Computed values

DFT-HSE06 predicts that Zr on In's site next to interstitial F in bixbyite In2O3 in Ia-3 (charge +1, spin 1/2, on the In site with 6 O at a mean 2.19 Å, about C1 symmetry, nucleus: In with 6 O at 2.11 to 2.22 Å, 4.67 Å from the atom with the most spin) (remark: a lower, rearranged state exists) has a NQCC of ¹¹⁵In of -105 MHz, an asymmetry parameter of the electric-field-gradient (EFG) tensor of 0.87, a Voronoi atomic spin population ρ of 0.000 electrons, a s-projected spin magnetization within the atom's PAW sphere of -0.001 electrons and a d contribution to the site's PAW-sphere spin magnetisation of 0.001 electrons.
DFT-r2SCAN gives an O vacancy with added F near the interface of monoclinic HfO2(001) on amorphous SiO2 (0.5 Å into the monoclinic HfO2 from interface 2) (remark: one site in one model; shallow levels aren't counted; includes a wider rearrangement of the stack) a stable charge state with the Fermi level at the VBM of monoclinic HfO$_{2}$ of 1 e and a thermodynamically stable charge q with E$_{F}$ at E$_{C}$ of monoclinic HfO$_{2}$ of -2 e.
DFT-r2SCAN gives one fluorine atom introduced into the amorphous TaC structure (in one cell, at the most stable site, with nearby atoms Ta 2.12, Ta 2.15, Ta 2.63 Å away, without zero-point energy) (remark: not checked against measurements; the glass itself settled at a site, which makes this unsure; a most stable site has a host atom moved to another place, and a lower one may have been missed; a learned potential made the glass) a lowest site solution energy per atom referenced to gaseous F$_{2}$ of -4.63 eV.
rev-vdW-DF2//r2SCAN+rVV10 predicts that Si$_{2}$Cl$_{6}$ on bare La$_{2}$O$_{3}$(0001) in its hexagonal polymorph (coverage 0.83 per nm², intact) (remark: not checked against measurements; at best metastable, as a reacted form is lower in r2SCAN+rVV10) has a binding energy to the surface (negative if bound) of -1.81 eV.
DFT-r2SCAN predicts that a pair made of substitutional P on the Si site and substitutional P on the Si site in zircon (ZrSiO$_{4}$) (in its lowest form at each charge) (remark: not checked against measurements) has an Ω$_{rel}$ at q = 0 of 3.1 Å³, a formation energy sensitivity to equibiaxial tensile strain in the (001) plane for the defect with charge 0, ∂E$_{form}$/∂ε of -24 meV/%, a strain derivative of the defect formation energy for uniaxial stress along [100] (tensile strain positive), charge state 0, minimum over defect orientations of -16 meV/% and a strain derivative of the defect formation energy for uniaxial stress along [100] (tensile strain positive), charge state 0, maximum over defect orientations of -7 meV/%.
PBEsol (partly with r2SCAN force constants) + T-matrix and Boltzmann transport gives substitutional H on the As site in indium monoarsenide (neutral, H relaxed off the site, like an interstitial beside a vacancy, 1e20 defects/cm³) (remark: the same calculation in r2SCAN missed its lab check; from a small supercell, whose images affect the defect strongly; the host's gap nearly or wholly closes in this functional; rough, as a distortion around the defect is nearly unstable) an average phonon-defect scattering rate at 0.5 THz due to force-constant changes only of 0.58 ns⁻¹, an average phonon-defect scattering rate at 1 THz due to force-constant changes only of 78 ns⁻¹, an average phonon-defect scattering rate at 1.5 THz due to force-constant changes only of 73 ns⁻¹ and an average phonon-defect scattering rate at 2 THz due to force-constant changes only of 73 ns⁻¹.
HISS predicts that a Ga vacancy near the interface between Al$_{2}$O$_{3}$ and In$_{0.5}$Ga$_{0.5}$As(110) (5.0 Å into the In0.5Ga0.5As from interface 1, the upper (110) face of In0.5Ga0.5As against Al2O3, at a site bonded to 4 As) (remark: one site in one model; a metastable level in HSE06; includes a wider rearrangement of the stack; not converged with the cell's size; the same calculation in HSE06 missed its lab check) has a (-2/-3) charge transition level above the VBM of In$_{0.5}$Ga$_{0.5}$As of 0.57 eV.
LDA on r2SCAN+rVV10 geometries gives a ferroelectric o-phase (Pca21) Hf$_{0.5}$Zr$_{0.5}$O$_{2}$ (001) layer between two grounded W (110) contacts (8 cation planes thick, ordered alloy, bcc W strained to fit the film, abrupt single-domain model, polarization counted from cubic fluorite, with Nb in place of the metal of the electrode's first plane at its top interface) (remark: not checked against measurements; such voltages were far off in lab checks, mostly with the wrong sign) a built-in voltage V$_{bi}$ (top minus bottom electron barrier, D = 0) of -0.45 V.
BEEF-vdW on rev-vdW-DF2 geometries gives an ordered monolayer of the carboxylic acid C7H6O2 (R-COOH → RCOO* + ½ H2, R = phenyl) on bare Ta(110) (4.35 molecules per nm², 2 per cell) (remark: this kind of calculation missed its lab check; such changes were mostly too negative; a carboxylate has bent over, and binds through its carbon too) a work function shift ΔΦ on coating of -1.06 eV.
PBEsol at r2SCAN's lattice predicts that a pair made of a P vacancy and substitutional N on the P site in indium monophosphide (charge -1, C1 symmetry) has a mean bond length d_N–In from the defect N to its 4 nearest In atoms (64-atom host supercell, 1×1×1 k-mesh) of 2.240 Å.
LC-ωPBE-D3(BJ)/SMD//B3LYP-D4 gives the formation of Ge(OH)(OOH) and Ge(OH)$_{2}$ from H$_{2}$O$_{2}$ and Ge(OH)(OGeOH) in aqueous solution (undissociated molecules at 1 mol/L in pure water, no explicit solvent) (remark: checked against only a few measurements) a Gibbs free energy of reaction at 25 °C of 7.0 kJ mol⁻¹.
r2SCAN ΔSCF on r2SCAN+rVV10 geometries gives an F atom (bonded to Xe, and to Ti of the surface) of intact adsorbed XeF2 on hydroxylated anatase TiO$_{2}$(001) surface (4.7 terminal OH/nm²) (coverage 0.78 per nm²) (remark: its lab check passed, but had no case like this; the real surface's full reconstruction is left out; at best metastable, as a reacted form is lower; less sure, as electrons probably drifted into a level that the hole pulls down) a F 1s BE (vs. E$_{vac}$ of the adsorbate-free surface, one-point calibration to experiment) of 690.67 eV.